| Crystal | Space group | Case | Theory | Remark | Calculated VBM–CBM gap [eV] | observed |
|---|---|---|---|---|---|---|
| W$_{2}$HfS$_{2}$Se$_{2}$Te$_{2}$ | No. 156 | - | HLE17 | - | 0.0 | - |
| Mg$_{2}$Zr$_{2}$Mn | No. 139 | -3% axial strain in the [110] direction | vdW-DF | - | 0.0 | - |
| Cs$_{2}$CaZn$_{2}$S$_{4}$ | No. 12 | +2% strain along the [010] axis, no transverse cell relaxation | HSE | - | 3.6 | - |
| Mg$_{2}$Sc$_{2}$Ti | No. 139 | strained +2.25% in shear between [001] and [110] | PBEsol+DMFT | - | 0.0 | - |
| Y$_{4}$BSeS$_{2}$ | No. 74 | ordered, space group Imma, 46% unlike pairs | HISS | - | 0.0 | - |
| ZrTi$_{2}$Se$_{6}$ | No. 12 | - | rev-vdW-DF2 | - | 0.0 | - |
| BaTi$_{2}$AlO$_{6}$ | No. 8 | +2% axial strain in the [001] direction | PBEsol+DMFT | - | 1.0 | - |
| copper zinc silicon sulfide | No. 7 | (001) plane strained biaxially by -4.5%, remaining dimensions unchanged | evGW0@PBEsol | - | 3.0 | unstrained Cu2ZnSiS4 (α, orthorhombic): band gap = 3.04 eV |
| K$_{2}$CoTe$_{2}$ | No. 72 | spin-unpolarized | optB88-vdW | - | 0.0 | - |
| Mn$_{3}$O | No. 182 | - | HSE | not the ground state | 0.0 | - |
| Sr$_{2}$Cu$_{2}$CoO$_{2}$Se$_{2}$ | No. 139 | - | LDA | - | 0.0 | - |
| MgCdSc$_{3}$Ag | No. 139 | +1% biaxial strain parallel to (110) | GGA-PBEsol | - | 0.0 | - |
| BeCu2SiS4 | I-4 | - | HSE | - | 3.1 | - |
| CrCo$_{3}$ | No. 139 | +1% biaxial strain parallel to (001) | GGA-PBEsol | doubtful | 0.0 | - |
| RbPbGeO$_{3}$F | No. 187 | - | r²SCAN | - | 3.3 | - |
| WRu4NiAl2 | R-3m | +1.2% biaxial strain in the (10-10) plane | HSEsol | - | 0.0 | - |
| Ta$_{3}$Ni$_{4}$ | No. 139 | - | HSE | - | 0.0 | - |
| Li$_{3}$YAs$_{2}$ | No. 164 | at the lattice parameters of Li$_{3}$AcAs$_{2}$ | HSE12 | - | 1.1 | - |
| Y$_{4}$S$_{3}$O$_{4}$ | No. 38 | at 3 GPa | GGA-PBEsol | - | 2.0 | - |
| TaW$_{5}$Mo$_{4}$ | No. 123 | (001) plane strained biaxially by +3%, remaining dimensions unchanged | GGA-PBEsol | - | 0.0 | - |
| KMg2F5 | Immm | on the lattice of KCd2F5 | GGA-PBEsol | - | 5.2 | - |
| C$_{3}$H$_{7}$NO$_{2}$Te | No. 19 | - | HSE06+D3(BJ) | - | 4.5 | - |
| CsPbInCl$_{6}$ | No. 149 | +1.5% biaxial strain parallel to (0001) | DSH | - | 6.4 | - |
| Ta2Cr | I4/mmm | +1% uniaxial strain along [110], other dimensions held | HSE | - | 0.0 | - |